- fcc Cu Σ7 (321)[-111] symmetrical tilt boundary containing Zr, solute swapped for a Cu atom 1.6 Å from the plane of the boundary, one per 0.96 nm² of boundary area: r2SCAN meta-GGA (remark: this method missed its lab check) segregation energy from a substitutional site in bulk Cu (negative if bound) -0.78 eV